Calculated properties

CrB-type ScSi / r2SCAN meta-GGA / calculated density 3.35 g/cc / energy above the lowest-energy combination of other phases -78 meV per atom / cohesive energy per atom 5.22 eV/atom / density of states at the Fermi energy 0.49 per eV per atom [lab value: density = 3.363 g/cm³ (X-ray)]